First-principles data

GGA-PBE run on orthorhombic ordered BaZr₀.₅Ti₀.₅O₃ (Amm2, orthorhombic), +2% (001) biaxial strain finished: volume = 15.0 Å³/atom
optB88-vdW run on HfMoPb2S4 (P-6m2), +4.5% uniaxial strain along [1-100] finished: density of states within about 0.2 eV of the Fermi level = 0.638 states/eV per atom, energy relative to the unstrained cell = 14.54 meV/atom, uniaxial stress, positive in tension = 4.234 GPa
rev-vdW-DF2 run on monoclinic AlGaInP₃ (Cm, monoclinic), (100) in-plane biaxial strain of +1.6%, no out-of-plane cell relaxation finished: mean electron effective mass = 0.11 m_e
PBE+D3(BJ) run on W2Ti2S3Se5 (P3m1) finished: formation energy = -0.88 eV/atom
PBE+D3(BJ) run on hexagonal MoTiS₄ (P6̄m2, hexagonal), lattice fixed to that of WMoS₄ (remark: doubtful) finished: density of states within about 0.2 eV of the Fermi level = 0.153 states/eV per atom
DFT-LDA run on hexagonal WTaSe₄ (P6̄m2, hexagonal) (remark: doubtful: it includes the strain energy of another functional's geometry) finished: formation energy = -0.70 eV/atom
LDA (VWN) run on ZB InAs, sheared by +2.25% between the [001] and [110] axes finished: calculated band gap = 0.00 eV; vs experimental value: unstrained InAs (zincblende, F-43m): band gap = 0.36 eV (300 K, direct)
LAK run on trigonal Ge₂Si₉C (P3m1, trigonal), +1.6% (0001) biaxial strain finished: density of states within about 0.4 eV of the Fermi level = 0.043 states/eV per atom